Computed values

| crystal | space group | method | formation energy referenced to the I4/m phases of Rb2ZrCl4Br2 and K2ZrCl4Br2 [meV per atom] |
|---|---|---|---|
| KRbZrCl4Br2 | No. 82 | r2SCAN | 1.399 |